Task: estimate the PBEsol result for a (10-10) film of Be₂Re (thickness ≈ 11 Å, Hf substituted for the outermost Be).
Answer: WF 3.81 eV